According to r2SCAN, a neutral La vacancy (next to 3 Sb and 3 Te) in La6BiSb3Te2 [P-1] (36-atom cell) has a density of states within about 0.4 eV of the Fermi level of 0.287 states/eV per atom. At the PBEsol level, tetragonal CdPt₅P [P4/mmm] shows a density of states within about 0.4 eV of the Fermi level of 0.451 states/eV per atom. According to HSE06+D3(BJ), substitutional Ga on the Sn site (Ga(Sn)) (site 2 of 3) in monoclinic Sn₃VS₆Se₂ [P2/m] (1/6 substitution) has a density of states within about 0.4 eV of the Fermi level of 0.202 states/eV per atom, a spin polarisation near the Fermi level of 37.46 %, a net spin moment of the cell of 1.303 μB and a largest spin moment on one atom of 1.161 μB. At the LDA level, substitutional Cd on the Cu site (Cd(Cu)) (site 1 of 2) in famatinite-type Cu₃AsSe₄ (16.7% Cd substitution) (remark: doubtful: the average over energy may be far from the value at the Fermi level itself, and can even change the other way) shows a density of states within about 0.4 eV of the Fermi level of 0.370 states/eV per atom. At the HSE06 level, a neutral Cr-on-Si antisite defect (Cr(Si)) in tetragonal MnCr₅Si₂ [P-4m2] (32-atom host supercell) shows a density of states within about 0.4 eV of the Fermi level of 0.541 states/eV per atom. According to r2SCAN+SOC, substitutional Si on the B site (Si(B)) (next to 3 As and 1 P) in trigonal In₃B₃P₅As [P3m1] (1/9 substitution) has a density of states within about 0.4 eV of the Fermi level of 0.093 states/eV per atom. According to r2SCAN, a neutral vacancy on the Mn sublattice (V(Mn)) in tetragonal MnTa₂ [I4/mmm] (27-atom host supercell) has a density of states within about 0.4 eV of the Fermi level of 0.457 states/eV per atom. According to HSE06, substitutional Si on the Ge site (Si(Ge)) in cubic V₇Ge [Pm-3] (1/4 substitution) has a density of states within about 0.4 eV of the Fermi level of 0.667 states/eV per atom. According to HISS, a neutral Xe interstitial in Yb4Bi3 [I-43d] (28-atom cell) has a density of states within about 0.4 eV of the Fermi level of 0.429 states/eV per atom. At the PBEsol level, substitutional Pt on the Ti site (Pt(Ti)) (site 2 of 2) in gamma-trititanium pentoxide (1/12 substitution) shows a density of states within about 0.4 eV of the Fermi level of 0.476 states/eV per atom. According to HISS, Na substituting for Hf (site 2 of 2) in Hf2Zr2WC5 [R3m] (1 in 6) has a density of states within about 0.4 eV of the Fermi level of 0.258 states/eV per atom. At the HSE06 level, tetragonal AgAu₂Pd₉ [P4/mmm] shows a density of states within about 0.4 eV of the Fermi level of 0.747 states/eV per atom. According to optB86b-vdW, trigonal AgCoSb₂ [P-3m1] has a density of states within about 0.4 eV of the Fermi level of 0.664 states/eV per atom. According to optPBE-vdW, a neutral Zn-on-Cu antisite defect (Zn(Cu)) (13-fold site) in hexagonal Zn₂Cu₇ [P-62m] (27-atom host supercell) has a density of states within about 0.4 eV of the Fermi level of 0.287 states/eV per atom. At the HSE06 level, substitutional Sn on the Al site (Sn(Al)) in tetragonal Al₄RhLaSi₂ [P4/mmm] (1/16 substitution) shows a density of states within about 0.4 eV of the Fermi level of 0.235 states/eV per atom. According to r2SCAN, B2 MoW has a density of states within about 0.4 eV of the Fermi level of 0.484 states/eV per atom. At the r2SCAN level, a neutral vacancy on the Hf sublattice (v(Hf)) in a sheet of VHfS₂Se₂ (36-atom host supercell) shows a density of states within about 0.4 eV of the Fermi level of 0.334 states/eV per atom, a spin polarisation near the Fermi level of 47.42 %, a net spin moment of the cell of 3.774 μB and a largest spin moment on one atom of 1.058 μB. At the r2SCAN level, a neutral vacancy on the Ba sublattice (V(Ba)) (site 1 of 3) in trigonal RhBa₂ [P-3m1] (36-atom host supercell) shows a density of states within about 0.4 eV of the Fermi level of 0.610 states/eV per atom. At the r2SCAN level, a neutral La vacancy (next to 16 Al) in La2AgAl7 [P4mm] (40-atom cell) shows a density of states within about 0.4 eV of the Fermi level of 0.306 states/eV per atom. At the HSE06 level, orthorhombic Hf₄Cu₄Ge₂Si₂BiSb₃ [Fmm2] shows a density of states within about 0.4 eV of the Fermi level of 0.185 states/eV per atom. At the r2SCAN level, NbNi2 [P63/mmc] shows a density of states within about 0.4 eV of the Fermi level of 1.300 states/eV per atom. According to HSE06, substitutional Fe on the Al site (Fe(Al)) (next to 6 Al and 8 Ru) in tetragonal Al₃Ru₂ [I4/mmm] (1/15 substitution) has a density of states within about 0.4 eV of the Fermi level of 0.212 states/eV per atom, a spin polarisation near the Fermi level of -2.30 %, a net spin moment of the cell of 3.454 μB and a largest spin moment on one atom of 3.595 μB. According to r2SCAN+SOC, a neutral Si self-interstitial (Siᵢ) in orthorhombic AgLaCaSi₃ [Fmmm] (24-atom host supercell) has a density of states within about 0.4 eV of the Fermi level of 0.369 states/eV per atom. According to r2SCAN, substitutional Cu on the Co site (Cu(Co)) in cubic CoIr₇ [Fm-3m] (1/4 substitution) has a density of states within about 0.4 eV of the Fermi level of 0.854 states/eV per atom, a spin polarisation near the Fermi level of -4.46 % and a largest spin moment on one atom of 2.280 μB.